Compound; Space group; Case; Functional; Remark; Result; expt.
ScIn2Al2N5; Imm2; B substituting for Al, 1 in 10; HSE06; doubtful: the cell isn't fully relaxed; substitutional energy 2.8 eV; -
PdNi₂; Immm, #71; -; PBEsol; -; volume 12 Å^3/atom; -
LaNb2Al4; I4/mmm; neutral La-on-Nb antisite, 28-atom cell, from the pure elements; r²SCAN+SOC; -; E_form 1.1 eV; -
1T-VSe₂; -; -; HSEsol; -; theoretical E_gap 0.0 eV; -
In2Ga2PAs3; P3m1; neutral Ga-on-P antisite, 32-atom cell; r2SCAN; -; theoretical energy separation between the highest filled and lowest empty states 0.000 eV; -
AuZn₂Ga; -; film, in (110) orientation,, about 7 Å thick; rMS-RPBEl; -; DOS within ~0.2 eV of E_F 0.262 states/eV per atom; -
In4PAsSb2; I-42m; neutral Sb vacancy, 32-atom cell; PBEsol; -; theoretical energy separation between the highest filled and lowest empty states 0.000 eV; -
Ta2W5; R-3m; (0001) surface, 12.9 Å film; r2SCAN; -; DOS within ~0.2 eV of E_F 0.607 states/eV per atom; -
fergusonite LuNbO₄; C2/c, #15; substitutional Ge on the Nb site, 1 in 4; r2SCAN; -; "total spin magnetic moment of the cell 1 Bohr magnetons; maximum local spin moment 0.192 Bohr magnetons"; -
(110)-oriented Hf₂FeIn surface; P4/mmm, #123; 4.3 Å film; HISS; doubtful: it includes the strain energy of another functional's geometry; surface energy γ 1.7 J m-2; -
BeHgS₂; I4̄2d, #122; substitutional Zn on the Be site, 1 in 8; DD-r²SCANH; -; "theoretical widest DOS gap near the Fermi level E_F 2.559 eV; theoretical energy separation between the highest filled and lowest empty states 2.559 eV"; -
RuPt₁₂Pd₃; P4/mmm, #123; substitutional Ga on the Pt site (site 3 of 5), 1 in 24; r2SCAN; -; substitutional energy -1.7 eV; -
Mg₂Cd₂S₃Te; Cmmm, #65; -; TPSS; -; DOS within ~0.4 eV of E_F 0.092 states/eV per atom; -
La₈As₃PS₄; R3̄m, #166; -; vdW-DF3-opt2; -; DOS within ~0.4 eV of E_F 0.388 states/eV per atom; -
ramsdellite-type TiO₂; -; substitutional Mg on the Ti site, 1 in 8; AM05; doubtful: it includes the strain energy of another functional's geometry; substitutional energy 5.9 eV; -
(112̄0)-oriented PtAu₃ surface; P6̄m2, #187; 5.6 Å film; HISS; -; DOS within ~0.2 eV of E_F 0.253 states/eV per atom; -
(101̄0)-oriented La₃Pd₂NiSn₃ surface; P6̄2m, #189; 19.7 Å film; r²SCAN+rVV10; -; surface energy γ 1.3 J m-2; -
bridgmanite (MgSiO₃); Pnma, #62; substitutional Ge on the Mg site, 1 in 8; PBEsol; -; "theoretical widest DOS gap near the Fermi level E_F 3.601 eV; theoretical energy separation between the highest filled and lowest empty states 3.601 eV"; undoped MgSiO3 (enstatite, Pbca): band gap = 8.8 eV (300 K, normal-incidence specular reflectance)
Co₂Al₃Si; Fd3̄m, #227; substitutional Pd on the Co site, 1 in 8; r2SCAN; -; DOS within ~0.4 eV of E_F 0.355 states/eV per atom; -
LiNbO3-type NiTiO₃; -; substitutional As on the O site, 1 in 24; HSE06; not the ground state; substitutional energy 7.4 eV; -
(0001)-oriented Co₂Se₃ surface; R3̄c, #167; 7.7 Å film; MS-PBEl; -; WF 5.2 eV; -
Nb₂Co₂GaSb; I4̄2d, #122; -; r2SCAN; -; harmonic mean of the directional hole effective masses 0.564 m_0; -
MgIr4; -; (110) film, about 13 Å thick ({210} on the underlying cubic axes), with Pt for the outermost Ir; HSE06; -; DOS within ~0.2 eV of E_F 0.644 states/eV per atom; -
(100)-oriented Cr₂MnZnF₈ surface; C2/m, #12; 10.2 Å film; PBEsol; not the ground state; WF 3.4 eV; -